First-principles data

Formula & Space group & System & Method & Remark & Energy of substitution [eV] \\
\hline
Heusler MgNi$_{2}$Sb & - & point defect Pb$_\text{Sb}$, on 1 of 8 sublattice sites & PET-MAD-S 1.6 (machine-learned potential) & - & 0.82 \\
tetragonal gallium sesquiselenide & I4$_{1}$md & point defect Cl$_\text{Se}$ (3-fold site), on 1 of 24 sublattice sites & GGA-PBEsol & doubtful & 0.77 \\
orthorhombic BaCaZnSe$_{3}$ & Cmcm & point defect La$_\text{Ba}$, on 1 of 6 sublattice sites & vdW-DF-C09 & doubtful: it includes the strain energy of another functional's geometry & 1.46 \\
Hf2Zr3S7Se3 & - & V substituting for Hf (next to 2 S and 4 Se) in a sheet, 1 in 4 & r²SCAN & - & 2.72 \\